[RPBE//rev-vdW-DF2] CH3* → CH2* + H* on the Si-terminated Mo3Si(110) surface (remark: not checked against measurements): reaction energy E_rxn, non-interacting separate adsorbates = 0.88 eV
[PBE0-D3(BJ)] gas-phase reaction PH2(NEtMe) → PH2(NHMe) + C2H4 (remark: not checked against measurements): one-step activation enthalpy at 298 K = 279.8 kJ/mol, ΔS‡ (298 K, 1 bar), one step = -3 J/(mol K)
[rev-vdW-DF2] reaction MoCp(CO)2(NO)* → Mo(cyclo[CCHCHCHCH])(CO)2(NO)* + H* on Mo(321) (remark: this method puts whole depositions too far uphill): reaction energy E_rxn, non-interacting separate adsorbates = -0.55 eV
[DFT-PBEsol] perovskite-type GdAlO3, Pnma phase, no external stress, a ≤ b ≤ c in pseudocubic notation (remark: the same calculation in PBEsol on the r2SCAN+rVV10 structure missed its lab check): electronic dielectric constant along a = 4.20, high-frequency dielectric constant along b = 4.33, optical-frequency dielectric constant for E ∥ c = 4.33
[PBE0-D3(BJ)] gaseous MoF5(OH): dipole moment μ = 3.02 D, HOMO energy level = -11.43 eV, calculated energy difference between the LUMO and the HOMO = 6.45 eV, ZPVE = 66.7 kJ/mol, entropy at 298 K and standard pressure = 383 J/(mol K), harmonic ν̃ of the most intense IR band = 731 cm^-1
[DFT-r2SCAN] amorphous In2O3, O atom (bonded to 3 In; 3.55 Å from the defect) at interstitial H (charge +1; as a hydroxyl; nearest metals In at 2.7 Å, In at 2.7 Å, In at 2.8 Å, In at 3.1 Å and In at 3.3 Å) (remark: such values missed their lab check; a learned potential made the glass; includes a lasting rearrangement of the glass): ¹⁷O NMR quadrupolar coupling parameter C_Q = 5.51 MHz, quadrupole asymmetry parameter η = 0.19
[optB86b-vdW] single WS2 sheet on a polar monolayer Al2Se3 substrate of the α-In2Se3 structure type, cells: 2×2 on √3×√3, twist: 30°, polar layer: strained to match, dipole away from WS2, sixfold side at the interface (remark: not checked against measurements): interlayer E_bind = 19.33 meV Å⁻², interlayer separation measured between the facing planes of atoms = 3.410 Å, V(top vacuum) − V(bottom vacuum) = -1.859 V
[DFT-r2SCAN] P21/m AuAl(010) under a thin melt-quenched Al2O3 layer, layer of 50 atoms per nm², mean of 2 samples, 160 Å² surface cell, cell with β = 92° (remark: a learned potential made the layer): ⟨d(Al–Al)⟩ for adsorbate–substrate bonds = 2.82 Å, avg. Al-O bond length, deposit–substrate = 1.83 Å, avg. Au-Al bond length, deposit–substrate = 2.60 Å
[HSE06 ΔSCF] amorphous HfO2 on amorphous Al2O3, Hf atom (bonded to 6 O at 1.98 to 2.65 Å and 1 Al at 2.90 Å; 1.8 Å from the defect's centre; 0.3 Å into the amorphous HfO2 from the interface) at an O vacancy (charge 0; 0.5 Å into the amorphous Al2O3 from the interface) in a stack (remark: atoms' shifts narrowly missed their lab check; one small model of the interface; the frozen core made Hf's shifts 21% too large in test molecules): Hf 4f XPS peak shift toward higher binding energy from the average position inside the amorphous HfO2 before the defect is introduced = 0.00 eV
[DFT-r2SCAN] zinc monoxide, hydrogen–sodium complex (H_i–Na_Zn), Cs-symmetric defect, net charge 0: length of the defect's H-O bond = 0.974 Å, H···O distance from the defect H atom to the nearest acceptor it points toward = 2.169 Å, total spin moment m_spin = 0 μB
[rev-vdW-DF2//r2SCAN+rVV10] hydroxylated monoclinic HfO2(-111), with 2.3 terminal OH and 2.3 bridging OH per nm², reaction O-H* + AlMe2Cl → O-AlMeCl* + CH4 (first ligand exchange), 1.31 nm² cell (remark: not checked against measurements): reactant E_ad (negative for exothermic adsorption) = -2.20 eV, energy of the separated products relative to the separated reactants = -3.17 eV, energy of the separated products relative to the separated reactants for the best site identified = -3.42 eV, reaction energy from isolated reactants to adsorbed products (before desorption) = -3.26 eV, ΔE_des (gaseous product) = 0.09 eV
[r2SCAN+rVV10] dimer-reconstructed Si(100)-(2×1) surface with each dimer atom capped by one Br, etch step (*Si)SiBr3 + *Si-Br → *Si-*Si + SiBr4(g), where the two that stay were already bonded before the step (SiBr4 leaving, with a neighbour's Br; once the site has reacted with 2 HBr), cell area 1.18 nm² (remark: not checked against measurements; includes the strain of a crowded layer): E_rxn to the separated products, best site found = 0.42 eV, reaction energy with the products still adsorbed = -0.02 eV
[HSE06 ΔSCF on r2SCAN geometries] monoclinic zirconium oxide [#14], molybdenum dopant on a zirconium site (MoZr), charge +2, atom: Zr with 7 O at 2.04 to 2.24 Å, 4.0 Å from the defect (remark: such values missed their lab check, which had only other elements): ΔBE(Zr 3d) vs. defect-free bulk = 0.53 eV
[LAK on r2SCAN geometries] amorphous InGaZnO4, Zn atom (bonded to 4 O; 3.30 Å from the defect) at an O vacancy (charge 0; the missing O was bonded to 1 In, 1 Ga and 2 Zn; nearest metals Ga at 1.5 Å, Zn at 1.7 Å, In at 2.3 Å, Zn at 2.6 Å and Zn at 3.3 Å) (remark: such values missed their lab check; a learned potential made the glass): C_Q (e²qQ/h) of ⁶⁷Zn = 18.0 MHz
[RPBE on r2SCAN+rVV10 geometries] wurtzite Al0.75Sc0.25N(0001) thin-film capacitor with its top and bottom Cu(111) electrodes shorted together, film: 8 cation layers, single domain, alloy ordering: zigzag minority-cation chains, electrodes: FCC Cu strained to film, interfaces: abrupt (remark: the same calculation in HSE06 missed its lab check): Φ_n (P pointing away from the interface) = 1.90 eV, Φ_n (P pointing toward the interface) = 1.97 eV, Schottky barrier for holes Φ_Bp (P away from the contact) = 1.82 eV, hole barrier height for polarization directed toward the interface = 1.75 eV
[RPBE//rev-vdW-DF2] layer of Br adatoms on the (111) surface of Al3Sc with mixed Al-Sc termination, A = 1.16 nm² (remark: not checked against measurements): mean reaction energy per adsorbate for forming the adlayer from Br2(g), at 0.9 nm⁻² = -1.91 eV, mean reaction energy per adsorbate for forming the adlayer from Br2(g), at 1.7 nm⁻² = -1.92 eV, mean reaction energy per adsorbate for forming the adlayer from Br2(g), at 3.4 nm⁻² = -1.87 eV, mean reaction energy per adsorbate for forming the adlayer from Br2(g), at 4.3 nm⁻² = -1.81 eV, mean reaction energy per adsorbate for forming the adlayer from Br2(g), at 5.2 nm⁻² = -1.78 eV, mean reaction energy per adsorbate for forming the adlayer from Br2(g), at 6.0 nm⁻² = -1.71 eV
[DFT-r2SCAN] a-In–Ga–Zn–O with cation ratio In:Ga:Zn = 2:1:2, In atom (bonded to 5 O; 3.85 Å from the defect) at an O vacancy (charge +2; the missing O was bonded to 2 In, 1 Ga and 1 Zn; nearest metals Zn at 1.9 Å, Ga at 2.0 Å, In at 2.4 Å, In at 2.6 Å and Ga at 3.3 Å) (remark: not checked against measurements; a learned potential made the glass; without the cell's charged background, about 0.2 eV higher per unit of positive charge; with the core hole its sign may differ): initial-state contribution to the In 1s binding energy shift from the average over In atoms in the defect-free film = 0.14 eV, In 1s binding energy shift in the initial-state approximation, relative to the same atom without the defect = 0.46 eV
[DFT-r2SCAN] amorphous In-Zn oxide (In:Zn = 1:3), O atom (bonded to 2 In and 2 Zn; to 2 In and 1 Zn without the defect; 3.79 Å from the defect) at an O vacancy holding one H (charge -1; as H on metal; the missing O was bonded to 4 Zn; nearest metals Zn at 1.3 Å, Zn at 1.7 Å, Zn at 1.7 Å, Zn at 2.8 Å and In at 3.3 Å) (remark: not checked against measurements; a learned potential made the glass; it may ionize in a larger cell; metals trap two of the electrons, and in HSE06 such forms are almost never as stable as charge +1; includes a lasting rearrangement of the glass; without the cell's charged background, about 0.2 eV higher per unit of positive charge; with the core hole its sign may differ): initial-state contribution to the O 1s binding energy shift from the average over O atoms in the defect-free film = -0.30 eV, O 1s binding energy shift in the initial-state approximation, relative to the same atom without the defect = -0.07 eV
[r2SCAN+rVV10] free-standing (10-10) film of 3 cation layers cut from hexagonal (P-3m1) La2O3, Miller indices referred to a 3.9 × 3.9 × 6.1 Å cell, clean surface (remark: the same calculation in HSE06 missed its lab check; the k-mesh can miss a band edge): bulk-referenced ionization potential (average of the two surfaces) = 5.49 eV
[r2SCAN+rVV10] methylated silica glass (SiCOH) with three Si atoms for every two methyl groups (simulation cell Si27C18O45H54), reaction Si-O + HF → Si-F + H-O of one molecule with one Si-O bond, for one representative 1.61 Å Si–O bond, attacked Si coordinated by 4 O, leaving O by 2 Si, Si–O–Si angle 145° (remark: this method missed its lab check on reaction energies; the glass is a bond-switching model): Gibbs free energy of reaction at 25 °C with each gas at 1 bar = 0.10 eV, Gibbs free energy of reaction at 400 °C with each gas at 1 bar = 0.65 eV, Gibbs free energy of reaction at 900 °C with each gas at 1 bar = 1.36 eV
[ωB97M-V/C-PCM//B3LYP-D4] aqueous-phase Si–N bond cleavage by H2O, aided by F⁻, in the SiN_x model cluster SiF3-N(SiH3)2, 1 M etchant, 3 more waters treated explicitly, associative channel (remark: this method missed its lab check; ωB97M-V's Si-N barriers are far below those from measured etch rates): overall free-energy barrier ΔG‡ (25 °C, largest climb from the reactants or any earlier minimum, even an off-pathway one) = 62.5 kJ/mol, log10 k (Eyring, per bond, k in s⁻¹, 25 °C, 1 M etchant) = 1.8
[ωB97M(2)//PBE0-D3(BJ)] the gas-phase reaction GaMe3(py) → GaMe3 + pyridine, py: pyridine (remark: this method missed its lab check): BDE_298 = 80.4 kJ/mol
[DFT-r2SCAN] interstitial Cl in amorphous In-Zn oxide (In:Zn = 2:1), Fermi level at the conduction band minimum, against ½Cl2 (remark: a learned potential made the glass; not checked against measurements): SD of E_form over sites (charge state -1) = 0.35 eV
[TASK on r2SCAN geometries] diamond-structure Ge (Fd-3m) in which Sb replaces 0.781% of the atoms (N_Sb = 3.4×10²⁰ cm⁻³), periodic dopants in the neutral charge state, undoped r2SCAN lattice vectors, spin-orbit effects omitted, bottom of the conduction band taken at L (remark: the same calculation in HSE06 missed its lab check; the band edge that is followed isn't the host's outermost in this method): calculated Δ(E_C − E_V) on doping for the host-like band edges = -0.007 eV